According to PET-OMAD-S (machine-learned potential), Ag4SrBaS4 (C2/m) has an atomic volume of 22.1 Å³ per atom.
According to DFT (r2SCAN), Al2Ru (Fddd) has an atomic volume of 13.7 Å³ per atom.
According to DFT (PBEsol), NaGaAs (C2/m) has an atomic volume of 23.0 Å³ per atom.
At the MACE-MPA-0 (machine-learned potential) level, AuScO3 (Cmmm) shows an atomic volume of 13.5 Å³ per atom.